Computed values

formula  space group  system  theory  remark  E$_{surf}$ [J m⁻²]
Nb3B4  Immm  (010) surface, 4.9 Å film  r²SCAN+rVV10  -  4.14
orthorhombic dicopper tin trisulfide  Fdd2  (010)-oriented surface, 11.4 Å film  PET-OMat-S (machine-learned potential)  -  0.39
Cs2MgBr4  I4/mmm  (100) surface, 5.4 Å film  r²SCAN+SOC  doubtful: it includes the strain energy of another functional's geometry  0.15
CsKC2  Pnma  (010) surface, 11.7 Å film  r²SCAN+SOC  doubtful: it includes the strain energy of another functional's geometry  0.28
orthorhombic Na$_{2}$PtS$_{2}$  Immm  (100)-oriented surface, 10.6 Å film  HSE06 hybrid DFT  doubtful: it includes the strain energy of another functional's geometry  1.35
hexagonal aluminum diboride  P6/mmm  (11$\bar{2}$0)-oriented surface, 4.5 Å film  HSE06 hybrid DFT  doubtful: it includes the strain energy of another functional's geometry  2.47
tetragonal Mo$_{5}$Al$_{3}$  I4/mcm  (001)-oriented surface, 11.1 Å film  EAM (force field)  -  1.34
orthorhombic BaCuSn$_{2}$  Cmcm  (001)-oriented surface, 4.6 Å film  PET-OMAD-S (machine-learned potential)  -  0.67
trigonal HgSnS  P3m1  (11$\bar{2}$0)-oriented surface, 5.9 Å film  DFT-LDA  doubtful: it includes the strain energy of another functional's geometry  0.32
tetragonal germanium phosphide  I4mm  (110)-oriented surface, 7.5 Å film  r2SCAN meta-GGA  -  0.61
orthorhombic Ni$_{5}$Ga$_{6}$  Immm  (001)-oriented surface, 17.8 Å film  vdW-DF-C09  doubtful: it includes the strain energy of another functional's geometry  1.58
tetragonal Ag$_{7}$Cu$_{3}$  P4mm  (110)-oriented surface, 6.0 Å film  DFT (PBEsol)  -  1.25
hexagonal V$_{2}$ZnN  P6$_{3}$/mmc  (10$\bar{1}$0)-oriented surface, 12.4 Å film  HSE06 hybrid DFT  doubtful: it includes the strain energy of another functional's geometry  2.63
rhombohedral Sn$_{4}$SbP$_{2}$  R$\bar{3}$m  (10$\bar{1}$1)-oriented surface, 10.5 Å film  HSE06 hybrid DFT  doubtful: it includes the strain energy of another functional's geometry  0.42
rhombohedral Co$_{5}$Pd$_{3}$  R3m  (11$\bar{2}$0)-oriented surface, 3.9 Å film  r2SCAN meta-GGA  -  2.00
CeS2  P4/nmm  (100) surface, 16.0 Å film  SevenNet-0 (machine-learned potential)  -  0.12